Within r2SCAN meta-GGA, the bound vacancy–bromine pair in W (Pm-3n, cubic) (most stable of the inequivalent W sites, vacancies equilibrated, in HBr/H2 at 1 bar each, assuming no compound precipitates) (remark: not checked against measurements) is found to have a log10 of the solubility in Br atoms per host atom (100 °C) of -81.7, a log10 of the solubility in Br atoms per host atom (400 °C) of -47.4 and a log10 of the solubility in Br atoms per host atom (800 °C) of -31.3.